Simulation summary

With PET-OMAD-S (machine-learned potential), we obtain for MgCd5S3Se3 (P3m1) (remark: without LO-TO splitting) a highest optical phonon frequency at Γ of 350 cm⁻¹. With PBE, we obtain for Nb4V2C3 (C2/m) a volume per atom of 13.2 Å³ per atom. With GFN1-xTB (tight binding), we obtain for Si3C (R3m) (at p = 10 GPa) (remark: doubtful: it relaxed to a cell whose proportions differ from the given one's by over 8%) a density of states within about 0.2 eV of the Fermi energy of 0.167 states/eV per atom and a mean carrier speed at the Fermi energy of 4.175 10⁵ m/s. With GW (G0W0 from PBE), we obtain for HfSiO4 (Cmmm) a theoretical lowest direct bandgap of 3.669 eV. With rev-vdW-DF2, we obtain for HfSi3C2Ge2 (P3m1) a ΔE_f of 0.08 eV per atom. With rev-vdW-DF2, we obtain for CdHfCl6 (R-3m) (in the unit cell of CdPtCl6) a theoretical lowest direct bandgap of 3.250 eV. Calculations on delta-WN with PBEsol yield a density of states within about 0.2 eV of the Fermi energy of 0.492 states/eV per atom and a mean carrier speed at the Fermi energy of 7.279 10⁵ m/s. With PBE, we obtain for ScNbMo2Fe2 (Imm2) (remark: without LO-TO splitting) a highest optical phonon frequency at Γ of 349 cm⁻¹.